[HSE] beta-Ba₂TiO₄: calculated E_gap = 5.76 eV
[HSEsol] ordered AlSb₀.₅As₀.₅ (Pmn2₁): calculated E_gap = 1.31 eV
[HSE] NaSr4GdAg6(AsO4)6 (P-1): calculated E_gap = 3.07 eV
[r²SCAN] Sc3AlO6 (R-3): calculated E_gap = 4.98 eV
[r2SCAN+rVV10] GdAg₁₅Hg₈CdGe₇Te₁₆Se₁₆ (P1): calculated E_gap = 0.29 eV
[an optimally tuned hybrid] Al3F11 (P21/c): calculated E_gap = 11.89 eV
[r²SCAN] Ba₂B₂O₅ (Pbcn): calculated E_gap = 4.98 eV
[HSE] Ba₁₆TiOsW₆O₄₀ (Cm): calculated E_gap = 2.12 eV
[r2SCAN+rVV10] K₂Cd₃Te₄ (Pnma): calculated E_gap = 2.03 eV [observed: K2Cd3Te4 (phase not stated): band gap 2.26 eV]
[GGA-PBEsol] YbAl26B54 (P6/mmm): calculated E_gap = 0.00 eV
[HSE] CuGeP₁₄ (P-1): calculated E_gap = 1.86 eV
[HSE] Zr₃O₅Cl₂ (C2/m): calculated E_gap = 4.88 eV
[HSE] EuZr₆WO₁₆ (I-4m2): calculated E_gap = 0.10 eV
[r2SCAN+rVV10] GeSi₂O₆ (C2/c): calculated E_gap = 5.31 eV
[r²SCAN] Y3Zn (Pnma): calculated E_gap = 0.00 eV
[HSE] Mg₂CdS₃ (I4/mmm): calculated E_gap = 2.26 eV
[HSE] Be₂GaPN₄ (Pc): calculated E_gap = 6.53 eV
[HSE] TiSnF8 (Cmmm): calculated E_gap = 5.95 eV
[HSE] Zn₁₅PdTe₁₅ (Pmm2): calculated E_gap = 1.34 eV
[r2SCAN+U] CaCo7F16 (I422): calculated E_gap = 4.51 eV
[HSE] VFeSb (F-43m): calculated E_gap = 0.00 eV
[HSE] Mg₂SnI₆ (R3m): calculated E_gap = 2.99 eV
[r2SCAN+U] HgMnTeO₆ (P-31c): calculated E_gap = 1.97 eV
[HSE] LaScS₃ (Pnma): calculated E_gap = 2.79 eV